Simulation summary

CuBa2S3 (space group P-6) (on the lattice of Ba2CuSe3) was studied in PBEsol, where its net magnetic moment equals 0.16 μB/atom.
Na3As-type trirubidium arsenide (space group P6_3/mmc) (+2% biaxial strain in the (0001) plane, other dimensions held) was studied in PBE+D4, where its computed band gap equals 0.00 eV.
ordered Sn0.25Si0.75 (space group Pmn2_1) was studied in PBE, where its density equals 3.538 g/cm³, its mean distance to the nearest neighbour equals 2.417 Å, its lattice constant a equals 4.044 Å, its lattice constant b equals 6.707 Å, its lattice constant c equals 7.025 Å and its mean distance from the Sn site to its 4 nearest neighbours equals 2.603 Å.
Al5P2As3 (space group R3m) (+1% biaxial strain in the (0001) plane) was studied in GFN1-xTB (tight binding), where its volume equals 21.8 Å³/atom.
PbBa3O (space group Pm-3m) (on the lattice of Sr3PbO) was studied in PBEsol, where its Poisson's ratio (Hill average) equals 0.295, its longitudinal speed of sound in a polycrystal equals 4.114 km/s, its transverse speed of sound in a polycrystal equals 2.219 km/s and its elastic Debye temperature equals 246.5 K.
MgZn2O3 (space group I-4m2) (+2.4% biaxial strain in the (001) plane, other dimensions held) was studied in vdW-DF-C09 (remark: without LO-TO splitting), where its highest zone-center phonon frequency equals 540 cm-1.
Sn2WFe (space group P2_1) (+2.4% biaxial strain in the (010) plane) was studied in PBE, where its volume equals 18.7 Å³/atom.
TiCO4 (space group P6_3mc) was studied in PBEsol, where its volume equals 16.3 Å³/atom.
Within r2SCAN, ferroelectric orthorhombic zirconium(IV) oxide is found to have a formation energy of -3.73 eV/atom. Experiment gives ZrO2 (α, monoclinic, P21/c) a formation enthalpy of -263.04 kcal/mol (single crystal, 298.15 K).
Within r2SCAN, C11b CuHf2 is found to have a density of states within about 0.2 eV of the Fermi level of 0.456 states/eV per atom and a mean Fermi velocity of 3.883 10⁵ m/s.
Within LDA, Ti3NiSi4 (space group Pm) (+0.75% uniaxial strain along [001]) is found to have a density of states within about 0.2 eV of the Fermi level of 0.511 states/eV per atom, an energy relative to the unstrained cell of 0.204 meV/atom and a uniaxial stress, positive in tension of 0.369 GPa.
Within WC, TiGe3C4 (space group P3m1) (on the lattice of TiSi3C4) is found to have a computed band gap of 1.05 eV.
WSe3 (tungsten triselenide) (space group P-42_1m) (+1.6% biaxial strain in the (001) plane, other dimensions held) was studied in MACE-MPA-0+D3(BJ) (machine-learned potential) (remark: doubtful: it relaxed to a cell whose proportions differ from the given one's by over 8%), where its energy relative to the unstrained cell equals 1.779 meV/atom and its mean in-plane stress, positive in tension equals 0.566 GPa.
Au3Fe2 (space group I4/mmm) was studied in r2SCAN (remark: doubtful: it includes the strain energy of another functional's geometry), where its formation energy equals 0.07 eV/atom.
Ni2CoB3 (space group Amm2) was studied in PET-OMat-S (machine-learned potential), where its formation energy equals -0.27 eV/atom.
Within PBEsol, FeCo3PtNi3 (space group P-4m2) is found to have a net magnetic moment of 1.24 μB/atom.